crystal  symmetry  theory  maximum polar-mode LO frequency ωLO [cm^-1]
CASN (CaAlSiN3)  P21  r²SCAN  1025
BaMgO2  P3121  r²SCAN  669
AlNaP2S6  Fdd2  r²SCAN  617
CaHNaO4Si  P21  r²SCAN  2647
O6ScY3  R-3  r²SCAN  652
MgHgS2  Cm  r²SCAN  388
MgNb4O10  P1  r²SCAN  875
neodymium chromite (NdCrO3)  Pnma  r2SCAN+U and HSE06  711